DFT results

When the (110) surface of WMoGeSi3 (space group P4mm) (6.8 Å film) is calculated with DFT-PBEsol, the DOS near E$_{F}$ (about ±0.2 eV) is 0.666 states/eV per atom. When the (001) surface of MnP-type NiSi (space group Pnma) (8.4 Å film) is calculated with DFT-r2SCAN, the DOS near E$_{F}$ (about ±0.2 eV) is 0.481 states/eV per atom.